Calculated properties

[PET-MAD-S 1.6 (machine-learned potential)] ordered Sc0.25In0.5Al0.25N (#38): G_H = 65.21 GPa, polycrystalline Young's modulus (Hill) = 170.8 GPa, Poisson's ratio (Hill) = 0.309, polycrystalline longitudinal sound velocity = 6.660 km s⁻¹, polycrystalline transverse sound velocity = 3.500 km s⁻¹, θ_D from elastic constants = 484.1 K
[DFT-PBEsol] TaNb2Mo2Rh (#107), 8 GPa: lowest zone-center optical phonon frequency (negative if imaginary) = 77.75 cm-1
[PET-OMat-S (machine-learned potential)] TaPt (#129), +3% biaxial strain parallel to (100), zero out-of-plane strain: lowest zone-center optical phonon frequency (negative if imaginary) = 85.45 cm-1
[r²SCAN+D3(BJ)-ATM] Mg2PtSn (#194): enthalpy of formation = -0.6 eV/atom
[DFT-PBEsol] BaAl2PtSi (#107), in the BaMg2PtSi lattice: ρ(300 K) = 32 μΩ cm
[MACE-MPA-0 (machine-learned potential)] NbPtCu4 (#216), (110) plane strained biaxially by +0.8% (remark: without LO-TO splitting): maximum zone-center phonon frequency (no LO-TO splitting) = 314 cm-1
[PET-MAD-S 1.6 (machine-learned potential)] Y2ScGaN (#123): cell volume per atom = 20 Å3/atom
[DFT (r2SCAN)] CdPb2S3 (Immm): m_h* (harmonic average over directions) = 0.297 mₑ
[HISS] MgB2C2 (#58): calculated direct gap E_g,dir = 3.086 eV
[DFT (r2SCAN)] K2PbHgCl6 (#146): static dielectric constant κ = 13
[DFT-PBEsol] ordered Fr2KI0.5Br2.5 (#8): cell volume per atom = 46 Å3/atom
[PET-OMat-S (machine-learned potential)] V2Sn (#139), (100) plane strained biaxially by +1% (remark: without LO-TO splitting): maximum zone-center phonon frequency (no LO-TO splitting) = 275 cm-1